[r²SCAN] Mn2InTaO6 (space group R3), S substituting for O (site 1 of 2), 1 in 24: substitution energy E_sub = 3.41 eV
[HSE06] LaZnSbS (space group R-3m), Hf substituting for La (HfLa), 1 in 8 (remark: doubtful: it includes the strain energy of another functional's geometry): substitution energy E_sub = 2.95 eV
[r2SCAN+D3(BJ)] rhombohedral Bi2Se3 (space group R-3m), Be substituting for Bi, 1 in 14: substitution energy E_sub = 0.72 eV
[HSE06] Pd3AuBi6Sb2 (space group R-3), Hg substituting for Au, 1 in 4: substitution energy E_sub = 0.65 eV